[PBEsol+D3(BJ)] Ag₂GeSiTe₄ (space group #42), +2% uniaxial strain along [001]: density of states within about 0.2 eV of the Fermi level = 0.053 states/eV per atom
[PBEsol] Co₂Cu₂Al₃ (space group #107): density of states within about 0.2 eV of the Fermi level = 0.444 states/eV per atom, spin polarisation near the Fermi level = 9.76 %, largest spin moment on one atom = 0.289 μB
[HSE06] RbScSSe (space group R3m): volume = 25.9 Å³/atom
[r²SCAN] CsNa2AsSe4 (space group I-42m): volume = 32.3 Å³/atom
[HSE06+D3] In₃GaSe₃S (space group #8), -2% biaxial strain in the (100) plane: calculated smallest direct gap = 1.908 eV, energy relative to the unstrained cell = 6.872 meV/atom, mean in-plane stress, positive in tension = -2.056 GPa
[PET-OMAD-S (machine-learned potential)] AuAgPdSn (space group #40): volume = 17.2 Å³/atom
[v2-sregTM] La4NiPt3Sn2 (space group Cm): density of states within about 0.2 eV of the Fermi level = 0.698 states/eV per atom
[r²SCAN] Hf5Fe4Ga (space group P4/mmm) (remark: doubtful): formation energy = -0.20 eV/atom
[PBEsol] USbBi (space group #129), +3.6% biaxial strain in the (001) plane: density of states within about 0.4 eV of the Fermi level = 2.389 states/eV per atom, largest spin moment on one atom = 2.087 μB, energy relative to the unstrained cell = 37.82 meV/atom, mean in-plane stress, positive in tension = 5.577 GPa
[r²SCAN] V3NbRu2 (space group P4/mmm): density of states within about 0.2 eV of the Fermi level = 1.057 states/eV per atom, shear modulus (Hill average) = 66.44 GPa, Young's modulus (Hill average) = 182.2 GPa, elastic constant C11 = 339.0 GPa, elastic constant C12 = 210.0 GPa, elastic constant C13 = 163.6 GPa
[rev-vdW-DF2] ZrTiTe₄ (space group #10), -1.2% biaxial strain in the (100) plane: calculated band gap = 0.00 eV
[r²SCAN] RhSn₄ (space group #152), +2% biaxial strain in the (11-20) plane, other dimensions held: mean distance to the nearest neighbour = 2.792 Å, shortest distance from Sn to its first shell of neighbours = 2.752 Å, longest distance from Sn to its first shell of neighbours = 3.441 Å
[r²SCAN] AlAs2GaN4 (space group I-4), on the lattice of AlIn2GaN4: density of states within about 0.2 eV of the Fermi level = 0.213 states/eV per atom
[PBEsol] BaVBr6 (space group R-3): density of states within about 0.2 eV of the Fermi level = 0.676 states/eV per atom, spin polarisation near the Fermi level = 100 %, largest spin moment on one atom = 1.138 μB
[r²SCAN] LaCl₃ (space group #194): volume = 24.5 Å³/atom
[r²SCAN] Pt₇Si (space group #225): bulk modulus = 262 GPa